{"compound": "a free-standing (011) film of 8 cation layers cut from polar orthorhombic (Pca21) Hf0.5Zr0.5O2", "system": "polar axis c, Hf and Zr in alternate planes, 1×2 cell, with 3 × (OH⁻ added on the positive face and H⁺ added on the negative face) per 75 Å² cell", "method": "r2SCAN+rVV10", "remark": "not checked against measurements; it may have no barrier to the lower form; only metastable", "average M–O_2c bond length on the negative polar face [Å]": 2.03, "Bader charge averaged over O atoms bound to 2 cations on the face with negative polarization charge [e]": -1.32, "average M–O_3c bond length on the negative polar face [Å]": 2.11, "average cation–OH bond length for 1-fold coordinated OH on the negative polar surface [Å]": 2.04, "average net Bader charge of 1-fold cation-coordinated OH at the negative polar surface [e]": -0.66}
{"compound": "vacuum-separated ZrO2 (110) slab containing 6 cation planes and constructed from the nonpolar orthorhombic structure (space group Pbcn)", "system": "symmetry-restricted bare slab, Miller indices for a 5.0 × 5.6 × 5.2 Å cell", "method": "r2SCAN+rVV10", "remark": "not checked against measurements; the Pbcn crystal isn't quite a minimum; keeps its phase only while its symmetry is held", "average metal–oxygen bond distance for surface O bonded to 2 cations [Å]": 2.01, "mean QTAIM charge of surface O with 2 nearest-neighbour cations [e]": -1.26, "average metal–oxygen bond distance for surface O bonded to 3 cations [Å]": 2.10, "mean QTAIM charge of surface O with 3 nearest-neighbour cations [e]": -1.35}
{"compound": "substrate-free (010) film of beta-Ga2O3 (C2/m) made up of 10 cationic layers", "system": "Miller indices referred to a 12.2 × 3.0 × 5.8 Å cell, 2 H2O adsorbed per 69 Å² surface cell on each side", "method": "r2SCAN+rVV10", "remark": "not checked against measurements; sensitive to the arrangement of H", "mean cation–O bond length for 2-coordinate O on the lower-vacuum-level side [Å]": 1.80, "mean net Bader charge of O with 2 nearest-neighbor cations at the face with the lower E_vac [e]": -1.21, "mean cation–O bond length for 3-coordinate O on the lower-vacuum-level side [Å]": 1.94, "mean net Bader charge of O with 3 nearest-neighbor cations at the face with the lower E_vac [e]": -1.27, "average bond length of OH bonded to 1 cation on the surface with the lower vacuum level [Å]": 1.82, "average net Bader charge of OH with 1 cation neighbor at the lower-vacuum-level surface [e]": -0.65}